We ran r2SCAN+rVV10 on Fd-3m MgAl2O4(100) on Fm-3m Ag(100) (remark: this method missed its lab check) and found that its zero-frequency relative permittivity of the film's bulk crystal in the out-of-plane direction is 7.88 and its clamped-ion bulk permittivity of the film material in the film thickness direction is 2.94. We ran r2SCAN+rVV10 on a film of P42/nmc HfO2(001) (distorted by relaxation) on I4/mmm WSi2(001) (remark: this method missed its lab check) and found that its zero-frequency relative permittivity of the film's bulk crystal in the out-of-plane direction is 16.9 and its clamped-ion bulk permittivity of the film material in the film thickness direction is 4.48. We ran r2SCAN+rVV10 on a film of Aea2 Si2CN4(100) on Fm-3m Ni(110) (remark: this method missed its lab check) and found that its zero-frequency relative permittivity of the film's bulk crystal in the out-of-plane direction is 5.17 and its clamped-ion bulk permittivity of the film material in the film thickness direction is 2.85. We ran r2SCAN+rVV10 on Fm-3m HfO2(110), distorted by relaxation, on Fm-3m TiN(100) (remark: this method missed its lab check) and found that its zero-frequency relative permittivity of the film's bulk crystal in the out-of-plane direction is 31.9 and its clamped-ion bulk permittivity of the film material in the film thickness direction is 4.93. We ran r2SCAN+rVV10 on Fd-3m ZnGa2O4(110) on Im-3m Ta(110) (remark: this method missed its lab check) and found that its zero-frequency relative permittivity of the film's bulk crystal in the out-of-plane direction is 10.5 and its clamped-ion bulk permittivity of the film material in the film thickness direction is 3.87. We ran r2SCAN+rVV10 on P63mc BeO(10-10) on Fm-3m TiN(100) (remark: this method missed its lab check) and found that its zero-frequency relative permittivity of the film's bulk crystal in the out-of-plane direction is 6.71 and its clamped-ion bulk permittivity of the film material in the film thickness direction is 2.95. We ran r2SCAN+rVV10 on a film of P42/nmc ZrO2(001) (distorted by relaxation) on Fm-3m HfN(100) (remark: this method missed its lab check) and found that its zero-frequency relative permittivity of the film's bulk crystal in the out-of-plane direction is 18.1 and its clamped-ion bulk permittivity of the film material in the film thickness direction is 4.73. When a film of Fd-3m C(111) on Fm-3m Al(111) is calculated with r2SCAN+rVV10 (remark: this method missed its lab check), the zero-frequency relative permittivity of the film's bulk crystal in the out-of-plane direction is 5.79 and the clamped-ion bulk permittivity of the film material in the film thickness direction is 5.79. When a film of Pnma LaScO3(100) on P-6m2 WC(10-10) is calculated with r2SCAN+rVV10 (remark: this method missed its lab check), the zero-frequency relative permittivity of the film's bulk crystal in the out-of-plane direction is 28.2 and the clamped-ion bulk permittivity of the film material in the film thickness direction is 4.65. When a film of C2/c Ta2O5(100) on Fm-3m Ir(111) is calculated with r2SCAN+rVV10 (remark: this method missed its lab check), the zero-frequency relative permittivity of the film's bulk crystal in the out-of-plane direction is 28.0 and the clamped-ion bulk permittivity of the film material in the film thickness direction is 5.12. We ran r2SCAN+rVV10 on a film of P42/nmc ZrO2(101) on graphene (remark: this method missed its lab check) and found that its zero-frequency relative permittivity of the film's bulk crystal in the out-of-plane direction is 49.9 and its clamped-ion bulk permittivity of the film material in the film thickness direction is 5.11. We ran r2SCAN+rVV10 on a film of I-42d SiO2(001) (distorted by relaxation) on Fm-3m HfN(100) (remark: this method missed its lab check) and found that its zero-frequency relative permittivity of the film's bulk crystal in the out-of-plane direction is 4.02 and its clamped-ion bulk permittivity of the film material in the film thickness direction is 2.21. We ran r2SCAN+rVV10 on a film of Ia-3 Y2O3(110) on Im-3m W(110) (remark: this method missed its lab check) and found that its zero-frequency relative permittivity of the film's bulk crystal in the out-of-plane direction is 12.5 and its clamped-ion bulk permittivity of the film material in the film thickness direction is 3.78. When a film of P-3m1 Mg(OH)2(0001) on I4/mmm WSi2(001) is calculated with r2SCAN+rVV10 (remark: this method missed its lab check), the zero-frequency relative permittivity of the film's bulk crystal in the out-of-plane direction is 4.10 and the clamped-ion bulk permittivity of the film material in the film thickness direction is 2.56. We ran r2SCAN+rVV10 on Pbam PbZrO3(001), distorted by relaxation, on P-6m2 WN(10-12) (remark: this method missed its lab check) and found that its zero-frequency relative permittivity of the film's bulk crystal in the out-of-plane direction is 89.1 and its clamped-ion bulk permittivity of the film material in the film thickness direction is 5.72. When a film of P3221 SiO2(10-10) on Fm-3m Al(111) is calculated with r2SCAN+rVV10 (remark: this method missed its lab check), the zero-frequency relative permittivity of the film's bulk crystal in the out-of-plane direction is 4.51 and the clamped-ion bulk permittivity of the film material in the film thickness direction is 2.43. We ran r2SCAN+rVV10 on a film of P-1 HfZrO4(110) on Fm-3m Au(100) (remark: this method missed its lab check) and found that its zero-frequency relative permittivity of the film's bulk crystal in the out-of-plane direction is 20.2 and its clamped-ion bulk permittivity of the film material in the film thickness direction is 4.84. When a film of R-3m YOF(0001) on Fm-3m TaC(100) is calculated with r2SCAN+rVV10 (remark: this method missed its lab check), the zero-frequency relative permittivity of the film's bulk crystal in the out-of-plane direction is 11.3 and the clamped-ion bulk permittivity of the film material in the film thickness direction is 3.11. We ran r2SCAN+rVV10 on a film of Pmc21 ScAlN2(010) on P42/mnm MoO2(001) (remark: this method missed its lab check) and found that its zero-frequency relative permittivity of the film's bulk crystal in the out-of-plane direction is 9.84 and its clamped-ion bulk permittivity of the film material in the film thickness direction is 5.24. We ran r2SCAN+rVV10 on a film of P-3m1 Ca(OH)2(0001) on Im-3m Fe(111) (remark: this method missed its lab check) and found that its zero-frequency relative permittivity of the film's bulk crystal in the out-of-plane direction is 4.34 and its clamped-ion bulk permittivity of the film material in the film thickness direction is 2.49. When Pmc21 AlGaN2(010) on I4/mmm WSi2(001) is calculated with r2SCAN+rVV10 (remark: this method missed its lab check), the zero-frequency relative permittivity of the film's bulk crystal in the out-of-plane direction is 8.62 and the clamped-ion bulk permittivity of the film material in the film thickness direction is 4.74. We ran r2SCAN+rVV10 on Pca21 ZrO2(100) on Fm-3m Cu(100) (remark: this method missed its lab check) and found that its zero-frequency relative permittivity of the film's bulk crystal in the out-of-plane direction is 21.5 and its clamped-ion bulk permittivity of the film material in the film thickness direction is 4.96. We ran r2SCAN+rVV10 on a film of P42/mnm TiO2(100) (distorted by relaxation) on Fm-3m TiC(100) (remark: this method missed its lab check) and found that its zero-frequency relative permittivity of the film's bulk crystal in the out-of-plane direction is 311 and its clamped-ion bulk permittivity of the film material in the film thickness direction is 6.61. We ran r2SCAN+rVV10 on a film of Cmc21 Si2N2O(100) on Fm-3m Al(111) (remark: this method missed its lab check) and found that its zero-frequency relative permittivity of the film's bulk crystal in the out-of-plane direction is 5.38 and its clamped-ion bulk permittivity of the film material in the film thickness direction is 3.03. When a film of P31c Si3N4(10-10) on Im-3m Mo(110) is calculated with r2SCAN+rVV10 (remark: this method missed its lab check), the zero-frequency relative permittivity of the film's bulk crystal in the out-of-plane direction is 7.84 and the clamped-ion bulk permittivity of the film material in the film thickness direction is 4.07. When a film of Fm-3m ZrO2(110) (distorted by relaxation) on P63/mmc Ti(0001) is calculated with r2SCAN+rVV10 (remark: this method missed its lab check), the zero-frequency relative permittivity of the film's bulk crystal in the out-of-plane direction is 37.8 and the clamped-ion bulk permittivity of the film material in the film thickness direction is 5.33. We ran r2SCAN+rVV10 on a film of Cm ScAl3N4(010) on 1L MoSe2 (remark: this method missed its lab check) and found that its zero-frequency relative permittivity of the film's bulk crystal in the out-of-plane direction is 9.08 and its clamped-ion bulk permittivity of the film material in the film thickness direction is 4.82. When a film of Fd-3m ZnGa2O4(100) on Fm-3m Pd(100) is calculated with r2SCAN+rVV10 (remark: this method missed its lab check), the zero-frequency relative permittivity of the film's bulk crystal in the out-of-plane direction is 10.5 and the clamped-ion bulk permittivity of the film material in the film thickness direction is 3.87. We ran r2SCAN+rVV10 on a film of R-3m YOF(01-12) on P-6m2 WN(0001) (remark: this method missed its lab check) and found that its zero-frequency relative permittivity of the film's bulk crystal in the out-of-plane direction is 12.1 and its clamped-ion bulk permittivity of the film material in the film thickness direction is 3.31. We ran r2SCAN+rVV10 on a film of R-3c LaAlO3(11-20) (distorted by relaxation) on Fm-3m CoSi2(110) (remark: this method missed its lab check) and found that its zero-frequency relative permittivity of the film's bulk crystal in the out-of-plane direction is 24.9 and its clamped-ion bulk permittivity of the film material in the film thickness direction is 4.45. We ran r2SCAN+rVV10 on a film of Pbca HfO2(011) on P-6m2 WC(11-20) (remark: this method missed its lab check) and found that its zero-frequency relative permittivity of the film's bulk crystal in the out-of-plane direction is 19.6 and its clamped-ion bulk permittivity of the film material in the film thickness direction is 4.79.